DFT results

Formula & System & Theory & Remark & Result \\
\hline
isolated neutral Co–Kr atom pair & lowest electronic state found, spin-unrestricted & scalar-relativistic ωB97M-V & unlike r2SCAN's & 2M_S at R = 0.4 Å 1; 2M_S at R = 2 Å 1 \\
an isolated pair of neutral B and Al atoms & lowest electronic state found, spin-unrestricted & scalar-relativistic CCSD(T) & unlike r2SCAN's & 2M_S at R = 0.7 Å 0.00; 2M_S at R = 0.8 Å 0.00; 2M_S at R = 0.9 Å 0.00 \\
an isolated pair of neutral Be and Sc atoms & lowest electronic state found, spin-unrestricted & scalar-relativistic LDA & unlike r2SCAN's & 2M_S at R = 0.1 Å 1; 2M_S at R = 1.6 Å 1 \\
an isolated pair of neutral Ti and Tl atoms & lowest electronic state found, spin-unrestricted & scalar-relativistic Hartree-Fock & unlike r2SCAN's & 2M_S at R = 0.4 Å 3; 2M_S at R = 0.6 Å 3; 2M_S at R = 1 Å 5; 2M_S at R = 1.1 Å 5; 2M_S at R = 1.8 Å 5 \\
isolated neutral Nb–Rh atom pair & lowest electronic state found, spin-unrestricted & scalar-relativistic r2SCAN & - & 2M_S at R = 0.9 Å 2; 2M_S at R = 1 Å 2; 2M_S at R = 1.1 Å 2; 2M_S at R = 1.2 Å 2; 2M_S at R = 1.3 Å 2; 2M_S at R = 1.4 Å 2 \\
isolated neutral I–Pt atom pair & lowest electronic state found, spin-unrestricted & scalar-relativistic r2SCAN & - & 2M_S at R = 0.4 Å 1; 2M_S at R = 0.45 Å 1; 2M_S at R = 0.5 Å 1; 2M_S at R = 0.6 Å 3; 2M_S at R = 0.7 Å 1; 2M_S at R = 0.8 Å 1 \\
isolated neutral Ti–Cr atom pair & lowest electronic state found, spin-unrestricted & scalar-relativistic PBE0 & unlike r2SCAN's & 2M_S at R = 0.7 Å 0.00 \\
isolated neutral Cr–In atom pair & lowest electronic state found, spin-unrestricted & scalar-relativistic LDA & unlike r2SCAN's & 2M_S at R = 0.3 Å 1; 2M_S at R = 0.5 Å 1; 2M_S at R = 0.6 Å 1; 2M_S at R = 1 Å 1; 2M_S at R = 1.2 Å 3; 2M_S at R = 1.6 Å 3 \\
isolated neutral Ar–Hf atom pair & lowest electronic state found, spin-unrestricted & scalar-relativistic ωB97M-V & unlike r2SCAN's & 2M_S at R = 1.5 Å 2 \\
isolated neutral B–Zr atom pair & lowest electronic state found, spin-unrestricted & scalar-relativistic CCSD(T) & unlike r2SCAN's & 2M_S at R = 0.35 Å 1; 2M_S at R = 1.8 Å 1 \\
isolated neutral Mn–I atom pair & lowest electronic state found, spin-unrestricted & scalar-relativistic ωB97M-V & unlike r2SCAN's & 2M_S at R = 1 Å 0.00; 2M_S at R = 2.2 Å 4 \\
an isolated pair of neutral Cr and Xe atoms & lowest electronic state found, spin-unrestricted & scalar-relativistic Hartree-Fock & unlike r2SCAN's & 2M_S at R = 0.7 Å 2; 2M_S at R = 1.5 Å 6; 2M_S at R = 1.6 Å 6; 2M_S at R = 1.8 Å 6 \\
isolated neutral Ag–Re atom pair & lowest electronic state found, spin-unrestricted & scalar-relativistic LDA & unlike r2SCAN's & 2M_S at R = 1.4 Å 2; 2M_S at R = 1.8 Å 4; 2M_S at R = 2 Å 4; 2M_S at R = 2.2 Å 4; 2M_S at R = 2.4 Å 4 \\
isolated neutral H–Ni atom pair & lowest electronic state found, spin-unrestricted & scalar-relativistic r2SCAN & - & 2M_S at R = 0.6 Å 1; 2M_S at R = 0.7 Å 1; 2M_S at R = 0.8 Å 1; 2M_S at R = 0.9 Å 1; 2M_S at R = 1 Å 1; 2M_S at R = 1.1 Å 1 \\
isolated neutral Te–Ir atom pair & lowest electronic state found, spin-unrestricted & scalar-relativistic r2SCAN & - & 2M_S at R = 1 Å 1; 2M_S at R = 1.1 Å 1; 2M_S at R = 1.2 Å 1; 2M_S at R = 1.3 Å 3; 2M_S at R = 1.4 Å 1; 2M_S at R = 1.5 Å 1 \\
isolated neutral Se–I atom pair & lowest electronic state found, spin-unrestricted & scalar-relativistic ωB97M-V & unlike r2SCAN's & 2M_S at R = 0.6 Å 3; 2M_S at R = 0.7 Å 1 \\
isolated neutral La–Pt atom pair & lowest electronic state found, spin-unrestricted & scalar-relativistic r2SCAN & - & 2M_S at R = 1.6 Å 1; 2M_S at R = 1.8 Å 1; 2M_S at R = 2 Å 1; 2M_S at R = 2.2 Å 1 \\
isolated neutral Kr–Ru atom pair & lowest electronic state found, spin-unrestricted & scalar-relativistic r2SCAN & - & 2M_S at R = 1.5 Å 2; 2M_S at R = 1.6 Å 2; 2M_S at R = 1.8 Å 2; 2M_S at R = 2 Å 2; 2M_S at R = 2.2 Å 2; 2M_S at R = 2.4 Å 4 \\
isolated neutral Zr–Sb atom pair & lowest electronic state found, spin-unrestricted & scalar-relativistic r2SCAN & - & 2M_S at R = 1.5 Å 3; 2M_S at R = 1.6 Å 3; 2M_S at R = 1.8 Å 3; 2M_S at R = 2 Å 1; 2M_S at R = 2.2 Å 1; 2M_S at R = 2.4 Å 1 \\
isolated neutral Mg–Kr atom pair & lowest electronic state found, spin-unrestricted & scalar-relativistic MP2 & unlike r2SCAN's & 2M_S at R = 0.7 Å 0.00 \\
an isolated pair of neutral Be and Ag atoms & lowest electronic state found, spin-unrestricted & scalar-relativistic Hartree-Fock & unlike r2SCAN's & 2M_S at R = 0.6 Å 3; 2M_S at R = 0.7 Å 3 \\
isolated neutral Sn–Os atom pair & lowest electronic state found, spin-unrestricted & scalar-relativistic r2SCAN & spin-contaminated, so the true ground state's may differ & 2M_S at R = 0.45 Å 0.00; 2M_S at R = 0.5 Å 2 \\
isolated neutral N–Au atom pair & lowest electronic state found, spin-unrestricted & scalar-relativistic r2SCAN & - & 2M_S at R = 0.2 Å 0.00; 2M_S at R = 0.25 Å 0.00; 2M_S at R = 0.3 Å 0.00; 2M_S at R = 0.35 Å 0.00; 2M_S at R = 0.4 Å 0.00; 2M_S at R = 0.45 Å 2 \\
isolated neutral Mo–Tc atom pair & lowest electronic state found, spin-unrestricted & scalar-relativistic r2SCAN & - & 2M_S at R = 1.6 Å 1 \\
isolated neutral Cu–Pb atom pair & lowest electronic state found, spin-unrestricted & scalar-relativistic r2SCAN & - & 2M_S at R = 0.4 Å 3; 2M_S at R = 0.45 Å 1; 2M_S at R = 0.5 Å 1; 2M_S at R = 0.6 Å 1; 2M_S at R = 0.7 Å 1; 2M_S at R = 0.8 Å 1 \\
isolated neutral Li–Mo atom pair & lowest electronic state found, spin-unrestricted & scalar-relativistic r2SCAN & spin-contaminated, so the true ground state's may differ & 2M_S at R = 2.4 Å 5 \\
isolated neutral Y–Lu atom pair & lowest electronic state found, spin-unrestricted & scalar-relativistic MP2 & unlike r2SCAN's & 2M_S at R = 1.2 Å 0.00; 2M_S at R = 1.8 Å 0.00; 2M_S at R = 2.2 Å 0.00 \\
isolated neutral Al–Hf atom pair & lowest electronic state found, spin-unrestricted & scalar-relativistic LDA & unlike r2SCAN's & 2M_S at R = 0.6 Å 1; 2M_S at R = 1.1 Å 1; 2M_S at R = 2.2 Å 1 \\
an isolated pair of neutral Co and Ta atoms & lowest electronic state found, spin-unrestricted & scalar-relativistic LDA & unlike r2SCAN's & 2M_S at R = 0.7 Å 2; 2M_S at R = 1.2 Å 2 \\
isolated neutral As–Pb atom pair & lowest electronic state found, spin-unrestricted & scalar-relativistic MP2 & unlike r2SCAN's & 2M_S at R = 0.6 Å 1 \\
isolated neutral Ni–Mo atom pair & lowest electronic state found, spin-unrestricted & scalar-relativistic MP2 & unlike r2SCAN's & 2M_S at R = 2.2 Å 6 \\
isolated neutral Ge–Sr atom pair & lowest electronic state found, spin-unrestricted & scalar-relativistic r2SCAN & spin-contaminated, so the true ground state's may differ & 2M_S at R = 2.4 Å 2; 2M_S at R = 2.6 Å 2 \\